Simulation summary

crystal	system	functional	remark	ground-state Bader charge of Cl [e]	atoms-in-molecules (AIM) charge on Cl with the core vacancy present and its charge counted [e]	gain in QTAIM electron population of the adsorbate due to the core hole (exaggerates the charge transfer)
clean α-Al2O3(0001) surface	Cl atom (bonded to Al, and to Al of the surface; one of 2 alike) of intact adsorbed AlMeCl2, at a coverage of 0.73/nm²	r2SCAN on r2SCAN+rVV10 geometries	-	-0.83	-0.02	0.16
amorphous SiO2 with 4.1 OH per nm²	Cl atom (in Cl2Sn; bonded to Sn; one of 2 alike) of the adsorbed product of the step O-H* + O-SnCl3* → (O)2SnCl2* + HCl (earlier: SnCl4 binds at O-H and loses Cl as HCl), coverage 0.69 per nm²	r2SCAN on r2SCAN+rVV10 geometries	one small patch, and a learned potential made the glass; the surface is metastable, as it has a lower form; the product may have lower forms	-0.49	0.15	0.21